DFT results

Crystal; Space group; Theory; Remark; Enthalpy of mixing ΔH_mix from the P4/mmm end members BaCuO2 and BaCuS2 [meV/atom]
Ba2Cu2SO3; Fmmm; HSE06; doubtful: the cell and its end members may not have kept one structure; 149.4